compound  symmetry  system  method  bulk modulus K [GPa]
AuRhSe2  #194  -  r2SCAN  95
Mo4AuGeC2  P-6m2  -  SevenNet-0 (machine-learned potential)  159
ZnRhTe  F-43m  on the lattice of MnRhTe  PBEsol  132
C3Nb2Ta2  #12  -  PET-MAD-S 1.6 (machine-learned potential)  224